Calculated properties

At the r2SCAN level, Zn₆Ge₅SiAs₁₂ in I4̄ shows a ρ_calc of 5.21 g/cm3, an energy above the lowest-energy combination of other phases of 0 meV atom⁻¹ and a cohesive energy Ec of 3.04 eV/atom.
At the r2SCAN level, Rh₂Li₂H₃ in Cmmm shows a ρ_calc of 6.47 g/cm3, an energy above the lowest-energy combination of other phases of 97 meV atom⁻¹ and a total DOS at the Fermi energy of 0.34 per eV per atom.
According to r²SCAN+rVV10, CuAlTeSe in Cc has a ρ_calc of 5.12 g/cm3, an energy above the lowest-energy combination of other phases of 15 meV atom⁻¹ and a cohesive energy Ec of 3.81 eV/atom.
According to r2SCAN, AcTaO4 in P21/c has a ρ_calc of 9.34 g/cm3, an energy above the lowest-energy combination of other phases of 34 meV atom⁻¹ and a cohesive energy Ec of 7.28 eV/atom.